Computed values

1. ZrS₃ (zirconium trisulfide) (P2₁/m), ultrathin sheet, layer count 1: rVV10 calculated energy band gap 1.19 eV; vs experimental value: bulk ZrS3 (monoclinic, P21/m): optical gap = 2.17 eV (single crystal, optical transmission)
2. CuHf₄P (P4/mcc): HSE calculated energy band gap 0.00 eV
3. Ca2Au2AsSb (P3m1), (11-20) surface, 9.0 Å film: HSE calculated energy band gap 1.60 eV
4. (11-20)-oriented Al₃BN₂P₂ surface (P3m1), 8.2 Å thin film: SCAN+rVV10 calculated energy band gap 1.50 eV